{"formula": "Ti filling a single Rh vacancy 3.3 Å beneath the MnP-type RhSi(011) surface with Si termination", "case": "crystal axes b, a, c in order of increasing length", "xc": "r2SCAN+rVV10 on rescaled rev-vdW-DF2 geometries", "remark": "the same calculation in rev-vdW-DF2 missed its lab check on pure metals", "substitutional energy of Ti at the Rh site (μ_Ti and μ_Rh from the pure solids) [eV]": 0.88}
{"formula": "gaseous C2F3Br", "case": "name: bromotrifluoroethylene", "xc": "ωB97M-V//ωB97X-D3(BJ)", "C 2p character of the orbital vacated on vertical ionization [%]": 44, "Br 4p character of the orbital vacated on vertical ionization [%]": 28, "F 2p character of the orbital vacated on vertical ionization [%]": 21, "fraction of the vertically ionized orbital outside the occupied free-atom shells [%]": 6, "r_rms of the orbital vacated on vertical ionisation [angstrom]": 1.7}